| Crystal | Symmetry | Functional | K0 [GPa] | measured |
|---|---|---|---|---|
| ordered RuTe0.5Se1.5 | P21 | PET-OMat-S (machine-learned potential) | 131 | - |
| ordered Na0.5Li0.5Cl | P4/mmm | PET-OMAD-S+D3(BJ) (machine-learned potential) | 33 | - |
| ordered Hf0.5Ti0.5S2 | P21212 | SevenNet-l3i5 (machine-learned potential) | 77 | - |
| NbTaCN | P-6 | PBEsol | 292 | - |
| ordered Al0.75In0.25P0.5As0.25Sb0.25 | Pmm2 | PBEsol | 69 | - |
| ordered Sn0.5Ge0.5SSe | Pm | MACE-MPA-0+D3(BJ) (machine-learned potential) | 35 | - |
| ordered Hf0.4Zr0.2Ti0.4N | Imm2 | PET-OMat-S (machine-learned potential) | 249 | - |
| InAgSe2 | P4/nmm | PET-OMat-S (machine-learned potential) | 55 | InAgSe2 (chalcopyrite, I-42d): bulk modulus = 42 GPa |
| CsRbLu2Se4 | C2/m | PBE | 36 | - |
| LiH | Fm-3m | PET-OMAD-S (machine-learned potential) | 38 | bulk modulus = 34.24 GPa (B1 (NaCl type)) |
| beta-Sn3N4 | P63/m | PBEsol | 114 | Sn3N4 (γ, spinel, Fd-3m): bulk modulus = 149 GPa (equation of state) |
| ordered Na0.5Li0.5CuO2 | P-1 | SevenNet-l3i5 (machine-learned potential) | 67 | - |
| ordered SrSe0.25S0.75 | Pm-3m | PBEsol | 51 | - |
| ordered Sn0.5Ge0.5S0.5Te0.5 | R3m | PET-OMAD-S (machine-learned potential) | 41 | - |
| SnW2TiS8 | C2/m | GFN1-xTB (tight binding) | 33 | - |
| AgCuCl2 | P3m1 | PBE | 36 | - |